Simulation summary

compound & system & method & remark & quadrupole coupling C_Q of ⁶⁷Zn [MHz] \\
\hline
amorphous indium gallium zinc oxide with an atomic ratio of In:Ga:Zn = 1:1:4 & Zn atom (bonded to 4 O at 1.94 to 2.07 Å), defect-free, quenched sample 1 & LAK on r2SCAN geometries & such values missed their lab check; a learned potential made the glass & -21.4 \\